DFT results

1. LiMgN3O6 (R3m): PBEsol formation energy from the elements -0.96 eV/atom
2. BaSiP2O8 (C2/m, #12): evGW@r²SCAN calculated energy gap 8.83 eV